- aqueous reaction Si(OH)F2-NHSiH3 + H2F3⁻ (Si–N scission, SiN_x cluster model), associative pathway, 3 additional explicit waters, etchant concentration 1 mol/L: ωB97M-V/SMD//B3LYP-D4 (remark: this method missed its lab check; no saddle was found, so a constrained structure stands in for it) ΔE(TS3, Si–N cleavage) relative to isolated reactants -64.0 kJ/mol
- wurtzite GaN with Be on 12.5% of the cation sites and Ge on 12.5% of the cation sites, stress-free, one quasi-random Ga36Be6Ge6N48 cell: r2SCAN+rVV10 average Born effective charge of Ga perpendicular to the c axis 2.63 e, Z*_33(Ga), mean, with axis 3 along c 2.76 e, average Born effective charge of Ge perpendicular to the c axis 3.09 e, Z*_33(Ge), mean, with axis 3 along c 3.28 e, average Born effective charge of Be perpendicular to the c axis 1.85 e, Z*_33(Be), mean, with axis 3 along c 1.93 e
- elementary step SiH3Cl* → SiH2Cl* + H* over Ni/Si-terminated NiSi(111) with 7.8 Ni adatoms per nm², 1.16 nm² of surface per periodic cell: harmonic transition-state theory on optB88-vdW//rev-vdW-DF2 (remark: the same calculation in rev-vdW-DF2 missed its lab check on clean surfaces' barriers; an adsorbed state may be short-lived; the saddle is mainly another motion than the bond's breaking) log10 of the reverse rate constant in s⁻¹ at 300 °C, per site at unit coverages 4.6
- GaP(110) slab, otherwise clean, reaction AsH3(g) + Cl* → AsH2* + HCl(g) (exchange with a surface group; the molecule's H atom bonds to the surface group's Cl atom, and the rest of the molecule stays on the surface) at a surface Ga atom, with H bonded to a neighboring P, cell area 1.25 nm²: transition-state theory on r2SCAN+rVV10 (remark: not checked against measurements; the barrier may be largely the molecule's release from another site; the products lie above the transition state) log10 reaction rate (s⁻¹ per free site, from the gas, 1 Torr, 400 °C) -1.2, log10 reaction rate (s⁻¹ per free site, from the gas, 1 Torr, 550 °C) -0.5, log10 reaction rate (s⁻¹ per free site, from the gas, 1 Torr, 700 °C) 0.1, log10 surface reaction rate constant (s⁻¹, from the adsorbed state, 400 °C) 2.7, log10 surface reaction rate constant (s⁻¹, from the adsorbed state, 550 °C) 4.6, log10 surface reaction rate constant (s⁻¹, from the adsorbed state, 700 °C) 5.9
- amorphous InGaZnO_x (In/Ga/Zn molar ratio 2/1/3), O atom (bonded to 1 In, 1 Ga and 2 Zn; 3.16 Å from the defect) at an O vacancy with two H 3.6 and 3.9 Å away (charge +2; as one H on metal and a hydroxyl; the missing O was bonded to 1 In and 3 Zn; the metals nearest to the vacant site are Zn at 1.7 Å, Zn at 2.2 Å, Zn at 2.2 Å, In at 2.5 Å and Zn at 3.0 Å): HSE06 on r2SCAN geometries (remark: such values missed their lab check; a learned potential made the glass) nuclear quadrupole coupling constant C_Q of ¹⁷O 2.19 MHz
- α-quartz SiO2 [P3221], P on Si's site next to interstitial H, net spin 0 μB at charge 0 and 1 μB at charge -1: DD-r2SCAN (remark: one charge is never the lowest (negative U)) mass-weighted lattice relaxation ΔQ between the 0 and -1 charge states 5.87 amu^½ Å, ΔR_max between charge states 0 and -1 0.68 Å
- Si–N bond cleavage in the silicon nitride cluster model Si(NH2)F2-N(SiH3)2 by HF with H3PO4 in aqueous solution, associative mechanism, 3 additional explicit waters, preformed etchant complex at 1 mol/L: LC-ωPBE-D3(BJ)/SMD//B3LYP-D4 (remark: this method missed its lab check) Gibbs free energy of association of the separated reactants into the reactant complex at 25 °C 21.7 kJ/mol, free-energy difference at 25 °C (first intermediate, an adduct, minus separated reactants) -31.5 kJ/mol, ΔG_TS2 relative to the free reactants (Si-O bond forming, T = 25 °C) -2.8 kJ/mol, Int3 adduct free energy vs. free reactants (25 °C) -71.9 kJ/mol, Gibbs free energy change at 25 °C on going from the separated reactants to transition state 4 (breaking of the Si-N bond) -42.9 kJ/mol, ΔG of the product complex vs. separated reactants (25 °C) -65.6 kJ/mol
- La/Ta co-substituted Pca2₁ Hf0.5Zr0.5O2 (La on 6.25% of cation sites, Ta on 6.25% of cation sites), (001)-oriented film at -2% epitaxial strain, biaxial, one Hf14Zr14La2Ta2O64 special quasirandom structure, uniform switching in which polar layers become spacers and vice versa: GGA-PBEsol (remark: not checked against measurements) polarization reversal barrier 42.0 meV per formula unit, energy offset of the reversed-polarization state from the starting state, without dopant migration -3.9 meV per formula unit, c-axis spontaneous polarization, half the polarization change on switching 57.5 μC/cm2
- magnesium aluminium oxide spinel, Pd_i center: HSE06 hybrid DFT (remark: a lower state may be missing; the guest may have taken a host atom's site; less sure for a partly filled d or f shell; the host's gap may be too narrow; this method missed its lab check) ε(3+/4+) − E_v 1.14 eV, E_c − ε(3+/4+) 6.04 eV
- cobalt metal [Fm-3m], (111)[-1-12] shear loading, all other σ_ij = 0: GGA-PBEsol strain along the plane normal under 1.4% shear 0.0 %, strain along the plane normal under 3.5% shear 0.1 %, strain along the plane normal under 7% shear 0.3 %, strain along the plane normal under 10.5% shear 0.6 %, strain along the plane normal under 14% shear 1.1 %
- Si(100)-(2×1), with one Cl on each dimer atom, Cl atom (in Cl2S, which has no bond to the surface; bonded to S; one of 2 alike) of reacted SOCl2 (split into Cl2S (with no bond to the surface) and O (on Si)), coverage 0.85 per nm²: r2SCAN on r2SCAN+rVV10 geometries (remark: other products may be lower) Q_Bader of Cl (ground state) -0.23 e
- reaction Rh(acac)(cod)* → Rh(cyclo[CCH2CH2CHCHCH2CH2CH])(acac)* + H* on Rh(211) precovered with 5.6 Al per nm², 1.78 nm² cell, acac: acetylacetonate, cod: 1,5-cyclooctadiene: harmonic transition-state theory on optB88-vdW//rev-vdW-DF2 (remark: the same calculation in rev-vdW-DF2 missed its lab check on clean surfaces' barriers; may be too fast, as any rise to the separated fragments isn't counted) log10 of the probability of reaction per surface impingement from the gas at 300 °C 0.0
- AlN (0001) face with adsorbed fluorine (F/top-layer Al atomic ratio = 0.75), surface F atom (bonded to Al; 0.1 Å below the adsorbate-free surface's top heavy atom; one of 2 alike) beside intact adsorbed HF, adsorbed at a surface density of 1.00 × 10¹⁴ per cm²: r2SCAN+rVV10 (remark: the slab has an unscreened polarization field; partly dissociated, with a bond stretched by over 18%; a bond of the surface opens) length of the F–Al bond 1.67 Å
- diamond (carbon), Mg_C–C_i pair, charge -2, C1 but nearly Cs symmetry, local vibrational mode: the 2nd highest of 2 found about its light atoms, mostly of atoms other than the defect's C: RPBE at r2SCAN's lattice (remark: the defect has a further local mode, which wasn't calculated) harmonic vibrational frequency 1448 cm⁻¹
- platinum dialuminide [Fm-3m], free-standing (100) slab, 0.49 nm thick,, 3 atomic planes, both outermost planes Al, [011] transport at 300 K: PBEsol + non-self-consistent spin-orbit coupling on rescaled r2SCAN geometries (remark: not checked against measurements) width-normalized ballistic conductance 4.56 G₀/nm, conductance per unit cross-section in the ballistic limit 0.719 ×10¹⁵ S/m², bulk-normalized ballistic conductance per area 0.840, electrical conductivity normalized to the bulk value for the same constant relaxation time 0.784
- a-GaZnO (Ga:Zn = 1:1), O atom (bonded to 1 Ga and 3 Zn; 3.98 Å from the defect) at an O vacancy holding two H (charge 0; as two H on metals; the missing O was bonded to 2 Ga and 1 Zn; nearest metals Ga at 1.7 Å, Ga at 2.9 Å, Ga at 3.1 Å, Zn at 3.6 Å and Ga at 3.7 Å): LAK on r2SCAN geometries (remark: such values missed their lab check; a learned potential made the glass; includes a lasting rearrangement of the glass) nuclear quadrupole coupling constant C_Q of ¹⁷O 2.71 MHz
- molybdenum monophosphide [P-6m2], Hf_Mo center, rich limits from the elemental reference phases or the onset of spontaneous vacancy formation, neglecting secondary compound phases: optB86b-vdW on r2SCAN geometries (remark: not checked against measurements) Hf impurity formation energy in the Mo-rich limit, referenced to bulk Hf -0.64 eV, Hf impurity formation energy in the P-rich limit, referenced to bulk Hf -2.01 eV
- the aqueous cleavage of the In-Sb bond of InCl2(H2O)-SbH2 (a cluster model of InSb) by HCl, 3 further explicit waters, etchant at 1 mol/L, its parts already together, an alternative to the lowest path found, a path on which the metal first binds the new group: ωB97M-V/C-PCM//B3LYP-D4 (remark: this method missed its lab check; the metal has fewer neighbors than in many solids, so may react far more easily than its film; the metal may hold too few waters; ωB97M-V's barriers on metals are below measured ones) Gibbs free energy of activation ΔG‡ at 25 °C for the greatest climb from the reactants or any previously reached minimum 89.1 kJ/mol
- Cl solute atom at the [1-10]-axis Σ11 symmetric tilt CSL boundary on the (113) plane of fcc Au, solute on the Au site 2.5 Å away from the interface plane, boundary area of 0.71 nm² per solute atom: r2SCAN meta-GGA (remark: this method missed its lab check) energy of the segregated solute minus that of the solute on a substitutional site in bulk Au -0.03 eV
- Ni substituting for Al at the Σ3 (112)[1-10] symmetric tilt grain boundary in CsCl-type IrAl, substituting on the most open Al site, one solute atom per 0.88 nm²: r2SCAN meta-GGA (remark: not checked against measurements) E_seg vs. substitutional solute in bulk IrAl (E_seg < 0: segregation favored) 0.51 eV
- zinc monoselenide, Fe_i center, +1 charge state with 3 unpaired e⁻, excluding scattering by free carriers: PBEsol (partly with r2SCAN force constants) + T-matrix and Boltzmann transport (remark: the same calculation in r2SCAN missed its lab check on dopants that give free carriers; the defect's scattering is probably a little low; leaves out scattering by the defect's spin or reorientation) defect density threshold for 10% suppression of κ_ph at room temperature 1.4e+19 per cm³, defect density threshold for 50% suppression of κ_ph at room temperature 2.8e+20 per cm³
- atomic Cl adsorbed on Si-terminated TaSi2(10-12) precovered with 11.8 Si per nm², 1.53 nm² of surface per periodic cell: rev-vdW-DF2 (remark: this method missed its lab check on clean surfaces) binding energy to the surface (negative if bound) -3.72 eV, shift in adsorption energy vs. the clean surface (positive if weaker) -0.09 eV
- parallel GaSe homobilayer undergoing a sliding-induced stacking transition from AbbA BccB to AbbA CaaC, 1 GPa out-of-plane compression, bottom-to-top site notation, anions capitalized: r2SCAN+rVV10 (remark: not checked against measurements) γ_DW (shear, Frenkel-Kontorova) 0.866 eV/nm, line energy of a tensile domain wall in the Frenkel-Kontorova model 1.406 eV/nm, width of a tensile domain wall in the Frenkel–Kontorova model 5.81 nm
- amorphous Cr3Si, melt-quenched, begun with parallel moments, atoms at rest: r2SCAN + Kubo-Greenwood on PBEsol geometries (remark: the same calculation in PBEsol missed its lab check on glasses; from only one cell; some moments ended antiparallel, which may not be the lowest order; this functional tends to overestimate metals' moments; a learned potential made the glass) channel-resolved ρ_0, spin parallel to the initial moments 360 μΩ-cm, residual resistivity of one spin channel alone, spin antiparallel to the starting moments 350 μΩ-cm